LDA gives rhombohedral Sr3Bi2 (space group R-3, #148) (remark: doubtful: it includes the strain energy of another functional's geometry) a ΔEf of -0.97 eV atom⁻¹. GAM predicts that orthorhombic ordered Mg0.25Zn0.75Se0.25Te0.75 (space group Amm2, #38) (remark: doubtful: it includes the strain energy of another functional's geometry) has a ΔEf of -0.35 eV atom⁻¹. rev-vdW-DF2 predicts that hexagonal ZrCrN2 (space group P-6, #174) has a ΔEf of -1.03 eV atom⁻¹. PET-OMat-S (machine-learned potential) predicts that rhombohedral Ru3WGe4 (space group R3, #146) has a ΔEf of -0.12 eV atom⁻¹. PBEsol gives TiCrMo2C2N2 (space group P-3m1) a ΔEf of -0.50 eV atom⁻¹. PBEsol gives LiTiPt2 (space group P4/mmm) a ΔEf of -0.81 eV atom⁻¹. PBEsol gives tetragonal Zn2TiO4 (space group I4/mmm, #139) a ΔEf of -1.81 eV atom⁻¹. Measurements on Zn2TiO4 (Fd-3m) find a formation enthalpy of -1650 kJ/mol (298 K). LDA gives monoclinic CsSbF4 (space group C2, #5) (remark: doubtful: it relaxed to a cell whose proportions differ from the given one's by over 8%) a ΔEf of -2.73 eV atom⁻¹. PET-OMat-S (machine-learned potential) gives cubic Pb3ZnSe4 (space group P-43m, #215) a ΔEf of -0.43 eV atom⁻¹. PBEsol predicts that PbAl2ZrO6 (space group P4/mmm) has a ΔEf of -2.56 eV atom⁻¹. PBEsol gives In3AlN2As2 (space group Cm) a ΔEf of -0.06 eV atom⁻¹. BEEF-vdW predicts that monoclinic AlNi7 (space group P2/m, #10) has a ΔEf of -0.16 eV atom⁻¹.